With the study of a defect (r2SCAN, against HSE06's band edges), we obtain for interstitial Ga in Cd2Si2As3P [C2] a defect formation enthalpy at mid-gap EF under the growth conditions most favourable to the defect of 2.92 eV and an interstitial formation energy at mid-gap (elemental reference) of 2.40 eV.
With the study of a defect (r2SCAN+rVV10, against HSE06's band edges), we obtain for H in an interstitial position in MgCdZn2Se4 [#121] a defect formation enthalpy at mid-gap EF under the growth conditions most favourable to the defect of 1.79 eV.
With the study of a defect (r2SCAN, against HSE06's band edges), we obtain for Pd on Te's site in SrPdTeO6 [P312] a defect formation enthalpy at mid-gap EF under the growth conditions most favourable to the defect of 3.41 eV.
With the study of a defect (r2SCAN, against HSE06's band edges), we obtain for Ni in an interstitial position in wurtzite ZnS [#186] a defect formation enthalpy at mid-gap EF under the growth conditions most favourable to the defect of 2.04 eV and an interstitial formation energy at mid-gap (elemental reference) of 2.04 eV.
Calculations on interstitial Ga in Bi2Se3 [C2/m] with the study of a defect (r2SCAN+rVV10, against HSE06's band edges) yield a defect formation enthalpy at mid-gap EF under the growth conditions most favourable to the defect of 0.56 eV and an interstitial formation energy at mid-gap (elemental reference) of -0.74 eV.
With the study of a defect (r2SCAN, against HSE06's band edges, with one trapped carrier's self-interaction removed), we obtain for a Cd substitutional on Al in dmitryivanovite (CaAl2O4) a defect formation enthalpy at mid-gap EF under the growth conditions most favourable to the defect of 1.56 eV.
Calculations on an Ag substitutional on Bi in Bi2Mo3O12 [#14] with the study of a defect (r2SCAN, against HSE06's band edges) yield a defect formation enthalpy at mid-gap EF under the growth conditions most favourable to the defect of 1.50 eV.
With the study of a defect (r2SCAN, against HSE06's band edges), we obtain for Cr on Ag's site in Ag2HgGeSeS3 [Cm] a defect formation enthalpy at mid-gap EF under the growth conditions most favourable to the defect of 1.09 eV.